| compound | symmetry | method | daylight through a 10 nm film [%] | width of hyperbolic range [eV] | mean interband ε2 from 800 to 2500 nm |
|---|---|---|---|---|---|
| LiNiCo2F8 | Cmmm, no. 65 | r2SCAN+U | 97 | 0.31 | 0.02 |